Computed values

| Compound | Space group | Functional | Result | measured |
|---|---|---|---|---|
| monoclinic V₂O₉Se₂ | P2₁/c | r²SCAN | calculated density 3.85 g cm⁻³; energy relative to competing phases -2 meV per atom; energy of cohesion 4.75 eV per atom | - |
| monoclinic In₃S₄ | C2/m | r²SCAN | calculated density 4.70 g cm⁻³; energy of cohesion 3.43 eV per atom | - |
| zinc blende MgTe | - | r²SCAN | calculated density 3.73 g cm⁻³; energy relative to competing phases -525 meV per atom; energy of cohesion 3.05 eV per atom | MgTe (phase not stated): cohesive energy = 571 kJ/mol, or 2.96 eV per atom (heats of formation); MgTe (wurtzite, P63mc): density = 3.85 g/cm³ |
| HgMo3Se6 | C2/m | r²SCAN+rVV10 | calculated density 7.08 g cm⁻³ | - |
| tetragonal OsSi₂ | P4/mmm | r²SCAN | calculated density 9.35 g cm⁻³; energy of cohesion 6.00 eV per atom; electronic density of states at the Fermi level N(EF) 0.184 per eV per atom | OsSi2 (orthorhombic, Cmce): density = 9.66 g/cm³ (X-ray density, X-ray diffraction) |
| CuTeCl5 | C2 | r²SCAN+U+rVV10 | calculated density 3.48 g cm⁻³; energy relative to competing phases 33 meV per atom | - |
| monoclinic In₄RaS₇ | Pc | r²SCAN | calculated density 4.48 g cm⁻³; energy relative to competing phases 44 meV per atom; energy of cohesion 3.68 eV per atom | - |
| orthorhombic MoCrO₄ | Cmmm | r²SCAN | calculated density 5.65 g cm⁻³; energy relative to competing phases 17 meV per atom; energy of cohesion 5.66 eV per atom | - |